Computed values

AMSET without the carriers' screening of phonons (r2SCAN's bands fitted to HSE06's, with spin-orbit coupling) gives rhombohedral LaCo₄Sn₃Sb₉ [R3, No. 146] a mobility of electrons at 300 K by AMSET of 197 cm²/(V s), a peak power factor with electrons at 300 K by AMSET of 84.4 μW/(cm K²), a Seebeck coefficient with 10¹⁹ electrons per cm³ at 300 K by AMSET of -346 μV/K, a peak figure of merit with electrons at 300 K for an assumed lattice of 1.07, a mobility of electrons at 300 K by AMSET along the second-best axis of 186 cm²/(V s) and a rate at which polar phonons scatter electrons in the pure crystal at 300 K of 17.4 per ps.
AMSET without the carriers' screening of phonons (r2SCAN's bands fitted to HSE06's, with spin-orbit coupling) gives cubic TiFeRhAl [F-43m, No. 216] (temperature: 300, bands: hse06, carriers: electrons, doping: 19) a mobility of electrons at 300 K by AMSET of 130 cm²/(V s), a mobility of electrons at 300 K by AMSET along the second-best axis of 130 cm²/(V s), a share of polar phonons in the pure crystal's scattering of electrons at 300 K of 72 %, a rate at which polar phonons scatter electrons in the pure crystal at 300 K of 10.0 per ps, a mobility with 10¹⁹ electrons per cm³ at 300 K by AMSET of 92 cm²/(V s) and a conductivity with 10¹⁹ electrons per cm³ at 300 K by AMSET of 147 S/cm.
AMSET without the carriers' screening of phonons (r2SCAN's bands fitted to HSE06's, with spin-orbit coupling) predicts that MgHgTe2 [R3m] has a mobility of electrons at 300 K by AMSET of 607 cm²/(V s), a peak power factor with electrons at 300 K by AMSET of 2.6 μW/(cm K²), a Seebeck coefficient with 10¹⁹ electrons per cm³ at 300 K by AMSET of -62 μV/K, a peak figure of merit with electrons at 300 K for an assumed lattice of 0.07, a mobility of electrons at 300 K by AMSET along the second-best axis of 719 cm²/(V s) and a rate at which polar phonons scatter electrons in the pure crystal at 300 K of 32.9 per ps.
AMSET without the carriers' screening of phonons (r2SCAN's bands fitted to HSE06's, with spin-orbit coupling) gives rhombohedral Cu₄TiTeSe₃ [R3m, No. 160] (temperature: 300, bands: hse06, carriers: electrons, doping: 19) a mobility of electrons at 300 K by AMSET of 15 cm²/(V s), a mobility of electrons at 300 K by AMSET along the second-best axis of 17 cm²/(V s), a share of polar phonons in the pure crystal's scattering of electrons at 300 K of 66 %, a rate at which polar phonons scatter electrons in the pure crystal at 300 K of 27.6 per ps, a mobility with 10¹⁹ electrons per cm³ at 300 K by AMSET of 9 cm²/(V s) and a conductivity with 10¹⁹ electrons per cm³ at 300 K by AMSET of 14 S/cm.
AMSET without the carriers' screening of phonons (r2SCAN's bands fitted to HSE06's, with spin-orbit coupling) predicts that rhombohedral Co₃RhSn₃Ge₃Te₆ [R-3, No. 148] (temperature: 300, bands: hse06, carriers: electrons, doping: 19) has a mobility of electrons at 300 K by AMSET of 53 cm²/(V s), a mobility of electrons at 300 K by AMSET along the second-best axis of 55 cm²/(V s), a share of polar phonons in the pure crystal's scattering of electrons at 300 K of 87 %, a rate at which polar phonons scatter electrons in the pure crystal at 300 K of 25.1 per ps, a mobility with 10¹⁹ electrons per cm³ at 300 K by AMSET of 39 cm²/(V s) and a conductivity with 10¹⁹ electrons per cm³ at 300 K by AMSET of 62 S/cm.
AMSET without the carriers' screening of phonons (r2SCAN's bands fitted to HSE06's, with spin-orbit coupling) predicts that orthorhombic Hf₂ZrN₄ [Cmcm, No. 63] has a mobility of electrons at 300 K by AMSET of 147 cm²/(V s), a peak power factor with electrons at 300 K by AMSET of 6.6 μW/(cm K²), a Seebeck coefficient with 10¹⁹ electrons per cm³ at 300 K by AMSET of -197 μV/K, a peak figure of merit with electrons at 300 K for an assumed lattice of 0.19, a mobility of electrons at 300 K by AMSET along the second-best axis of 114 cm²/(V s) and a rate at which polar phonons scatter electrons in the pure crystal at 300 K of 24.5 per ps.
AMSET without the carriers' screening of phonons (r2SCAN's bands fitted to HSE06's, with spin-orbit coupling) gives orthorhombic In₄S₃ [Pnnm, No. 58] (temperature: 300, bands: hse06, carriers: electrons, doping: 19) a mobility of electrons at 300 K by AMSET of 100 cm²/(V s), a mobility of electrons at 300 K by AMSET along the second-best axis of 103 cm²/(V s), a share of polar phonons in the pure crystal's scattering of electrons at 300 K of 99 %, a rate at which polar phonons scatter electrons in the pure crystal at 300 K of 70.0 per ps, a mobility with 10¹⁹ electrons per cm³ at 300 K by AMSET of 92 cm²/(V s) and a conductivity with 10¹⁹ electrons per cm³ at 300 K by AMSET of 147 S/cm.
AMSET (r2SCAN's bands fitted to HSE06's, without spin-orbit coupling) gives trigonal Zn₄SiO₆ [P3, No. 143] (temperature: 300, bands: hse06, carriers: electrons, doping: 19) a mobility of electrons at 300 K by AMSET of 60 cm²/(V s), a mobility of electrons at 300 K by AMSET along the second-best axis of 60 cm²/(V s), a share of polar phonons in the pure crystal's scattering of electrons at 300 K of 87 %, a rate at which polar phonons scatter electrons in the pure crystal at 300 K of 71.6 per ps, a mobility with 10¹⁹ electrons per cm³ at 300 K by AMSET of 73 cm²/(V s) and a conductivity with 10¹⁹ electrons per cm³ at 300 K by AMSET of 117 S/cm.